amorphous In-Ga-Zn-O (In:Ga:Zn = 1:3:6), 21 Ga atoms, sample 7, generated by quenching, no defect introduced by LAK on r2SCAN geometries (remark: such values missed their lab check; a learned potential made the glass) -> mean abs(C_Q) of Ga-71 over all sites 14.3 MHz, mean gallium-71 quadrupolar coupling magnitude C_Q for the 20 atoms with 4 oxygen nearest neighbours 14.6 MHz